## O vacancy with 2 added F atoms near the amorphous HfO2/amorphous In2O3 interface, 0.0 Å into the amorphous HfO2 from interface 1
HSE06 hybrid DFT results
remark: one site in one model; shallow levels aren't counted; includes a wider rearrangement of the stack
charge state stable throughout the band gap of amorphous In2O3: 0.00 e